Calculated properties

1. Sb₁₆Se₂₁S₃ [P1̄], neutral missing Se atom, site 2i at 0.14 0.45 0.71, Se-rich: r2SCAN+rVV10 E_form 1.53 eV
2. Ru₃Al₂B₂ [Cmmm], neutral missing B atom, B-rich: r2SCAN E_form -1.20 eV
3. platinum digermanide (PtGe₂) [Pnnm], neutral missing Ge atom, Ge-rich: r2SCAN E_form 1.65 eV
4. nickel phosphorus trisulfide (NiPS₃) [R3̄], neutral missing P atom, P-rich: r2SCAN+rVV10 E_form 2.27 eV
5. YBiV₂O₈ [I4̄m2], neutral missing Bi atom, Bi-rich: r2SCAN E_form 8.42 eV
6. Cu2HgIn2S5 [Cm], neutral Cu vacancy, site 2a at 0.19 0 0.19, Cu-rich: r2SCAN E_form 0.67 eV
7. Sc₂SbS [Pnma], neutral missing Sc atom, site 4c at 0.16 0.25 0.24, Sc-rich: r2SCAN E_form 2.21 eV
8. La₆Mg₂₃Sb [Fm3̄m], neutral missing Sb atom, Sb-rich: r2SCAN E_form 3.51 eV
9. ZnInGaO4 [R3m], neutral Zn vacancy, Zn-rich: r2SCAN E_form 6.80 eV
10. Ni3Si [Pm-3m], neutral Si vacancy, Si-rich: r2SCAN E_form 3.52 eV
11. SbO(AsO4) [P212121], neutral O vacancy, site 4a at 0.18 0.61 0.25, O-rich: r2SCAN E_form 2.59 eV
12. Mn₂VF₆ [P4₂/mnm], neutral missing Mn atom, Mn-rich: r2SCAN+U E_form 2.37 eV
13. cadmium diphosphide (CdP₂) [Pna2₁], neutral missing Cd atom, Cd-rich: r2SCAN E_form 3.04 eV
14. wadeite-type Rb₂SnSi₃O₉, neutral missing Si atom, Si-rich: r2SCAN E_form 13.24 eV
15. LaNbO4 [I41/a], neutral La vacancy, La-rich: r2SCAN E_form 14.86 eV
16. Sr₂Bi₂O₂Se₃ [C2/m], neutral missing Se atom, site 4i at 0.37 0 0.29, Se-rich: r2SCAN E_form 2.34 eV
17. hexagonal zirconium monoxide, neutral missing O atom, O-rich: r2SCAN E_form 5.80 eV
18. Ruddlesden-Popper Ca₄Ti₃O₁₀, neutral missing Ti atom, site 8c at 0.0 0.01 0.86, Ti-rich: r2SCAN E_form 14.00 eV
19. Bi₂Se₂S [R3̄m], neutral missing Bi atom, Bi-rich: r2SCAN+rVV10 (remark: ends as Se on Bi's site beside a vacancy of Se) E_form 2.90 eV
20. roquesite (copper indium sulfide), neutral missing Cu atom, Cu-rich: r2SCAN E_form 0.67 eV
21. NaCuTe [P4/nmm], neutral missing Cu atom, Cu-rich: r2SCAN E_form -0.45 eV
22. barium manganate(V) (Ba₃Mn₂O₈) [R3̄m], neutral missing Mn atom, Mn-rich: r2SCAN+U (remark: ends as another defect, in which one O atom has moved into the empty site) E_form 8.14 eV
23. Nb5B6 [Cmmm], neutral Nb vacancy, site 2a at 0 0 0, Nb-rich: r2SCAN E_form 3.42 eV
24. Al₆Ge₅ [R3̄c], neutral missing Al atom, Al-rich: r2SCAN E_form 1.53 eV
25. Ca2PdGa [R3m], neutral Ga vacancy, Ga-rich: r2SCAN+rVV10 E_form 1.42 eV
26. Ti₃Pt₅ [Ibam], neutral missing Pt atom, site 8g at 0 0.24 0.25, Pt-rich: r2SCAN E_form 2.42 eV
27. Ruddlesden-Popper Sr2SnO4 [I4/mmm], neutral O vacancy, site 4c at 0 0.5 0, O-rich: r2SCAN E_form 4.65 eV
28. orthorhombic strontium zirconate [Pnma], neutral missing O atom, site 4c at 0.48 0.25 0.57, O-rich: r2SCAN E_form 7.10 eV
29. shandite-type Ni₃In₂Se₂, neutral missing Se atom, Se-rich: r2SCAN E_form 2.32 eV
30. Zr₅Ti₇O₂₄ [Pc], neutral missing O atom, site 2a at 0.23 0.17 0.35, O-rich: r2SCAN E_form 5.57 eV
31. CrB-type scandium monosilicide, neutral missing Si atom, Si-rich: r2SCAN E_form 2.61 eV
32. BaGa4O7 [P63/m], neutral Ga vacancy, site 4e at 0 0 0.12, Ga-rich: r2SCAN E_form 8.90 eV